Calculated properties

1. melt-quenched amorphous InGaZnO4 (quench rate 270 K/ps), In atom (bonded to 5 O; 3.22 Å from the defect) at an O vacancy holding one H (charge -1; as H on metal; the missing O was bonded to 2 In and 1 Ga; nearest metals Zn at 1.5 Å, In at 1.9 Å, Zn at 2.1 Å, Zn at 2.6 Å and Ga at 3.0 Å): DFT (r2SCAN) (remark: such values missed their lab check, which had only other elements; a learned potential made the glass; metals trap two of the electrons, and in HSE06 such forms are almost never as stable as charge +1; includes a lasting rearrangement of the glass) ¹¹⁵In quadrupolar coupling constant C_Q 174 MHz, electric field gradient asymmetry parameter 0.45
2. amorphous In-Ga-Zn oxide (In:Ga:Zn = 2:2:1), In atom (bonded to 5 O at 2.05 to 2.15 Å), defect-free, quenched sample 8: r2SCAN with semicore states (remark: such values missed their lab check, which had only other elements; a learned potential made the glass; the sign means little, as η is near 1) ¹¹⁵In quadrupolar coupling constant C_Q 243 MHz
3. In-Ga-Zn oxide (amorphous, 10:1:1 metal atomic ratio), In atom (bonded to 5 O; 3.18 Å from the defect) at an O vacancy (charge 0; the missing O was bonded to 3 In; nearest metals In at 1.8 Å, In at 1.8 Å, In at 3.0 Å, In at 3.2 Å and In at 3.5 Å): DFT (r2SCAN) (remark: such values missed their lab check, which had only other elements; a learned potential made the glass) ¹¹⁵In quadrupolar coupling constant C_Q 173 MHz, electric field gradient asymmetry parameter 0.67
4. In-Ga-Zn oxide (amorphous, 4:2:3 metal atomic ratio), In atom (bonded to 6 O at 2.09 to 2.42 Å), no defects, quench #3: LAK on r2SCAN geometries (remark: such values missed their lab check, which had only other elements; a learned potential made the glass) ¹¹⁵In quadrupolar coupling constant C_Q 95 MHz
5. In-Ga-Zn oxide (amorphous, 1:1:2 metal atomic ratio), In atom (bonded to 5 O; to 6 O without the defect; 3.66 Å from the defect) at an O vacancy (charge +2; the missing O was bonded to 2 In and 2 Zn; nearest metals Zn at 2.1 Å, In at 2.1 Å, In at 2.5 Å, Zn at 2.7 Å and Zn at 3.3 Å): HSE06 on r2SCAN geometries (remark: such values missed their lab check, which had only other elements; a learned potential made the glass) ¹¹⁵In quadrupolar coupling constant C_Q -157 MHz
6. amorphous In-Ga-Zn oxide (In:Ga:Zn = 5:1:3), In atom (bonded to 5 O; to 6 O without the defect; 3.20 Å from the defect) at interstitial H (charge -1; as a hydroxyl; nearest metals Zn at 2.6 Å, In at 2.8 Å, In at 2.9 Å, In at 3.1 Å and In at 3.1 Å): LAK on r2SCAN geometries (remark: such values missed their lab check, which had only other elements; a learned potential made the glass; metals trap two of the electrons, and in HSE06 such forms are almost never as stable as charge +1; includes a lasting rearrangement of the glass) ¹¹⁵In quadrupolar coupling constant C_Q -324 MHz
7. In-Ga-Zn oxide (amorphous, 2:1:1 metal atomic ratio), In atom (with a share of the trapped electrons; neighbours O at 2.04, 2.08, 2.20 and 2.22 Å; nearest metal Zn at 2.64 Å; 2.11 Å from the defect) at an O vacancy (charge 0; the missing O was bonded to 3 In and 1 Zn; nearest metals Zn at 1.7 Å, In at 2.1 Å, In at 2.1 Å, In at 2.6 Å and In at 3.5 Å): DFT (r2SCAN) (remark: such values missed their lab check, which had only other elements; a learned potential made the glass) ¹¹⁵In quadrupolar coupling constant C_Q 211 MHz, electric field gradient asymmetry parameter 0.16
8. a-InZnO (In:Zn = 1:3), In atom (bonded to 5 O; to 6 O without the defect; 2.32 Å from the defect) at an O vacancy holding one H (charge +1; as H on metal; the missing O was bonded to 1 In and 3 Zn; nearest metals Zn at 1.9 Å, Zn at 2.0 Å, In at 2.3 Å, Zn at 2.4 Å and Zn at 3.1 Å): HSE06 on r2SCAN geometries (remark: such values missed their lab check, which had only other elements; a learned potential made the glass) ¹¹⁵In quadrupolar coupling constant C_Q 215 MHz
9. amorphous In2O3, In atom (bonded to 5 O; 2.54 Å from the defect) at interstitial H (charge +1; as a hydroxyl; nearest metals In at 2.5 Å, In at 2.5 Å, In at 2.7 Å, In at 2.8 Å and In at 2.9 Å): HSE06 on r2SCAN geometries (remark: such values missed their lab check, which had only other elements; a learned potential made the glass) ¹¹⁵In quadrupolar coupling constant C_Q -114 MHz
10. In-Ga-Zn oxide (amorphous, 4:1:1 metal atomic ratio), In atom (bonded to 5 O; 3.89 Å from the defect) at an O vacancy holding two H (charge +2; as one H on metal and a hydroxyl; the missing O was bonded to 3 In and 1 Ga; nearest metals In at 2.2 Å, In at 2.2 Å, In at 2.3 Å, Ga at 2.4 Å and In at 3.1 Å): LAK on r2SCAN geometries (remark: such values missed their lab check, which had only other elements; a learned potential made the glass) ¹¹⁵In quadrupolar coupling constant C_Q -110 MHz
11. a-InZnO (In:Zn = 1:2), In atom (bonded to 5 O; 3.91 Å from the defect) (the lower in coupling of 2 such) at an O vacancy (charge 0; the missing O was bonded to 2 In and 3 Zn; nearest metals Zn at 2.0 Å, In at 2.0 Å, Zn at 2.1 Å, In at 2.2 Å and Zn at 2.5 Å): DFT (r2SCAN) (remark: such values missed their lab check, which had only other elements; a learned potential made the glass; it may ionize in a larger cell) ¹¹⁵In quadrupolar coupling constant C_Q -197 MHz, electric field gradient asymmetry parameter 0.55
12. In-Ga-Zn oxide (amorphous, 2:1:3 metal atomic ratio), In atom (bonded to 5 O and 1 H; to 6 O without the defect; 2.25 Å from the defect) at an O vacancy holding two H (charge +2; as one H on metal and a hydroxyl; the missing O was bonded to 1 In and 2 Zn; nearest metals Zn at 1.9 Å, In at 2.2 Å, Zn at 2.4 Å, In at 3.1 Å and Zn at 3.6 Å): DFT (r2SCAN) (remark: such values missed their lab check, which had only other elements; a learned potential made the glass) ¹¹⁵In quadrupolar coupling constant C_Q -304 MHz, electric field gradient asymmetry parameter 0.64